1. reaction SiOI2(g) + e⁻ → SiOI⁻(g) + I(g): B2GP-PLYP-D3(BJ)//ωB97X-D3(BJ) (remark: not checked against measurements) thermodynamic threshold (T = 0 K) -0.56 eV
2. single P-for-Co substitution 1.9 Å under the mixed Co–Si termination of CoSi2(110): r²SCAN+rVV10 on rescaled rev-vdW-DF2 geometries (remark: the same calculation in rev-vdW-DF2 missed its lab check on pure metals) P_Co defect formation energy with chemical potentials from gas-phase PH3 minus 3/2 H2 for P and the ferromagnetic elemental solid for Co 1.19 eV, segregation energy ΔE_seg referenced to a like site 3.8 Å beneath the surface (negative values favour this site) -0.16 eV
3. Ga0.75Sc0.25N (wurtzite), Y content 2.08% of cation sites, stress-free, one quasi-random Ga35Sc12YN48 cell, lowest unconstrained path found for polarization reversal in 48 formula units: r²SCAN (remark: not checked against measurements) activation barrier for ferroelectric switching 88.8 meV per formula unit
4. the gas-phase dissociation RuOF3 → RuOF2 + F: PBE0-D3(BJ)//ωB97X-D3(BJ) (remark: not checked against measurements) bond strength (BDE, 0 K) 3.07 eV
5. TiN (100), bare, reaction [C4H10O3Si]H* + MoO2Cl2 → [C4H10O3Si]MoOCl2(OH)* at a full inhibitor layer of butyltrihydroxysilane (bound by Si(nBu)(OH)3 → SiC4H11O3* + ½ H2; 5.6 per nm²), less one molecule per cell,, 1.78 nm² cell, gas at 10 Pa: transition-state theory on optB88-vdW//r²SCAN+rVV10 (remark: not checked against measurements; from a constrained structure, not a true saddle; the rate leaves out the wait in a deeper state, so may be far too fast; the top may be a constrained point on the way into the layer; with estimated vibrations) Arrhenius activation energy of the surface reaction starting from the adsorbed state at 400 °C 0.75 eV, log10[k(400 °C)/s⁻¹] for the adsorbed precursor state reacting 9.2, log10 of the rate constant of the reverse reaction in s⁻¹ at 400 °C 5.1, lg(r_f / s⁻¹) per site, reverse reaction excluded, T = 400 °C 1.5
6. a-SiO2 (4.1 OH/nm²), band of the C-H stretch of CH3 bonded to N (one mode per cell) at the reacting site after the step O-H* + SiMe3(NMe2) → O-SiMe2(NMe2)* + CH4, 1.5 nm² cell: PBEsol (remark: one small patch, and a learned potential made the glass; the product may have lower forms) average interatomic distance in the bonds that stretch 1.105 angstrom
7. 5-layer stack of BN in Ab Ca Ab Ba Ab stacking, sites lettered from the bottom, anions in capitals: rev-vdW-DF2 (remark: not checked against measurements) difference in mean electrostatic potential at the atomic sites (layer 2 minus layer 1, counted from the bottom) -103.1 mV, difference in mean electrostatic potential at the atomic sites (layer 3 minus layer 2, counted from the bottom) 136.0 mV, difference in mean electrostatic potential at the atomic sites (layer 4 minus layer 3, counted from the bottom) 2.9 mV, difference in mean electrostatic potential at the atomic sites (layer 5 minus layer 4, counted from the bottom) -28.4 mV
8. tetragonal Ta2Si (space group I4/mcm, No. 140): LAK (remark: not checked against measurements) ρ₀λ product along a (constant mean free path approximation) 17.8 ×10⁻¹⁶ Ω m², resistivity–mean free path product for transport along c, constant-λ approximation 13.6 ×10⁻¹⁶ Ω m², directionally averaged resistivity–mean free path product, constant-λ approximation 16.1 ×10⁻¹⁶ Ω m²